At the PBEsol on r²SCAN+rVV10 geometries level, the 8-formula-unit perovskite SrTiO₃ cell containing 1 Zn in place of Ti and 1 vacant O site (lowest arrangement found, stress-free, space group P1, pseudocubic axes a ≤ b ≤ c) (remark: this method missed its lab check; its symmetry isn't settled) shows an ion-clamped dielectric constant in the a direction of 5.75, an ε∞ along b of 5.83 and a high-frequency relative permittivity parallel to the c axis of 5.86. According to r²SCAN with semicore states, an O atom (bonded to 1 In and 3 Zn at 1.93 to 2.11 Å) in amorphous In-Ga-Zn oxide (In:Ga:Zn = 1:1:2) (defect-free, quenched sample 2) (remark: such values missed their lab check; a learned potential made the glass) has a nuclear quadrupole coupling constant C_Q of ¹⁷O of 2.33 MHz. At the transition-state theory on HSE06-D3(BJ)//r²SCAN+rVV10 level, the reaction O-ZrCl3* + H2O → O-ZrCl2(OH)* + HCl (co-reactant's ligand exchange; following O-H* + ZrCl4 → O-ZrCl3* + HCl; the grafted Zr is bonded to one O and one OH of the surface) on amorphous InGaZnO₄ with a surface OH concentration of 6.9 per nm² (1.16 nm² cell) (remark: r2SCAN+rVV10 missed its lab check on barriers; a higher saddle may lie on the way; one patch of a glass that a learned potential made; other bonds change too; the products lie above the transition state; the reference surface relaxed to a lower form) shows a base-10 logarithm of the per-site rate (s⁻¹, per free site) of barrier crossing from the gas at 1 Torr and 200 °C of 0.4, a base-10 logarithm of the per-site rate (s⁻¹, per free site) of barrier crossing from the gas at 1 Torr and 300 °C of 0.9, a base-10 logarithm of the per-site rate (s⁻¹, per free site) of barrier crossing from the gas at 1 Torr and 400 °C of 1.3, a log10 of the rate constant in s⁻¹ from the adsorbed state at 100 °C of -1.6, a log10 of the rate constant in s⁻¹ from the adsorbed state at 200 °C of 1.6 and a log10 of the rate constant in s⁻¹ from the adsorbed state at 300 °C of 3.7. At the DFT (LDA) level, tetragonal P42/nmc ZrO₂ with Y substituting 6.25% of the cation sites and charge-compensating vacancies on 1.56% of the O sites (clamped to the polar phase's (001) plane at +1% biaxial strain, in its own lowest orientation, one quasi-random Zr30Y2O63 cell) (remark: the same calculation in r2SCAN+rVV10 missed its lab check) shows an average low-frequency dielectric constant at constant strain of 47.6, a clamped out-of-plane static dielectric constant with the c axis lying in the film plane of 58.9, a lowest principal static κ at fixed strain of 21.4, an intermediate principal clamped static permittivity ε^S of 55.0 and a largest principal low-frequency dielectric constant, clamped (fixed strain) of 66.5. At the DFT-r2SCAN level, C54 TiSi₂ with Al substituted on Si sites at the (131) twin boundary (one solute atom per 0.73 nm², with a the shortest axis and c the longest) (remark: not checked against measurements) shows a Rice-Wang change in cleavage work per impurity atom (negative when embrittling), impurity at its minimum-energy site on either cleaved surface of -0.19 eV, an areal change in separation energy caused by the solute, for the most favorable site on either fracture surface of -0.04 J m⁻² and a ΔE_seg,surf vs substitutional site in bulk TiSi₂, most stable site on either fracture surface, negative if bound of -0.40 eV. According to DFT-PBEsol, Heusler Ni2NbGa (Fm-3m) (r2SCAN structure) (remark: the lattice has imaginary phonons at 295 K in one or more functionals) has a vF (Fermi-surface average) of 3.70 ×10⁵ m/s. According to rev-vdW-DF2, ring-closed C(C(CH₂)(CH₃))CHCHC(CH₃)CHCH adsorbed on ruthenium (101̄1) has a shortest C–Ru bond length between adsorbate and surface of 2.13 Å and a d_max(C-C) within the adsorbate of 1.51 Å. According to LAK on r²SCAN geometries, an In atom (neighbours O at 2.13, 2.19, 2.23, 2.26 and 2.32 Å; H at 1.87 Å; nearest metal In at 3.29 Å; 1.87 Å from the defect) at interstitial H (charge -1; as H on metal; nearest metals In at 1.9 Å, In at 1.9 Å, In at 2.8 Å, Zn at 3.0 Å and Zn at 3.2 Å) in non-crystalline In–Ga–Zn oxide with [In]:[Ga]:[Zn] = 5:1:6 (remark: such values missed their lab check, which had only other elements; a learned potential made the glass; usually not the lowest form at this charge; the sign means little, as η is near 1) has a ¹¹⁵In quadrupolar coupling constant C_Q of 165 MHz and an EFG tensor asymmetry of 0.86. At the B2GP-PLYP-D3(BJ)//ωB97X-D3(BJ) level, the reaction Ni(CO)₂(PF₃)(g) → Ni(CO)(PF₃)(g) + CO(g) (remark: not checked against measurements) shows a dissociation energy at 0 K of 1.85 eV. According to LAK on r²SCAN geometries, an In atom (bonded to 6 O; 3.58 Å from the defect) at interstitial H (charge -1; as H on metal; nearest metals Zn at 1.5 Å, Ga at 2.1 Å, In at 2.6 Å, In at 3.2 Å and Ga at 3.5 Å) in amorphous In-Ga-Zn oxide (In:Ga:Zn = 2:1:1) (remark: such values missed their lab check, which had only other elements; a learned potential made the glass; usually not the lowest form at this charge; the sign means little, as η is near 1) has a ¹¹⁵In quadrupolar coupling constant C_Q of 206 MHz. At the transition-state theory with Eckart tunneling on PW6B95-D3(BJ)//ωB97X-D3(BJ) level, the gas-phase reaction RuO4 + Si(OOH)(OSiH3)3 → RuO3(OOSi(OSiH3)3)(OH) (second reactant: a molecular model of a hydroperoxide; surface modeled: silica) (remark: not checked against measurements) shows a log₁₀ of the rate coefficient in cm³ molecule⁻¹ s⁻¹ at 100 °C in the high-pressure limit of -28.3, a log₁₀ of the rate coefficient in cm³ molecule⁻¹ s⁻¹ at 200 °C in the high-pressure limit of -25.6, a log₁₀ of the rate coefficient in cm³ molecule⁻¹ s⁻¹ at 300 °C in the high-pressure limit of -23.9 and a log₁₀ of the rate coefficient in cm³ molecule⁻¹ s⁻¹ at 400 °C in the high-pressure limit of -22.6. At the DFT-r2SCAN level, an O atom (bonded to 1 Ga and 2 Zn; 3.47 Å from the defect) at interstitial H (charge -1; as a hydroxyl; nearest metals Zn at 2.5 Å, Zn at 2.7 Å, Zn at 2.8 Å, Ga at 2.9 Å and Ga at 3.0 Å) in amorphous Ga-Zn oxide (Ga:Zn = 1:2) (remark: not checked against measurements; a learned potential made the glass; it may ionize in a larger cell; metals trap two of the electrons, and in HSE06 such forms are almost never as stable as charge +1; without the cell's charged background, about 0.2 eV higher per unit of positive charge; with the core hole its sign may differ) shows an O 1s XPS binding energy shift (initial-state approximation) referenced to the mean of all O sites in the defect-free film of -0.65 eV and an initial-state O 1s core-level shift (CLS) from the same atom's binding energy in the pristine structure of -0.15 eV.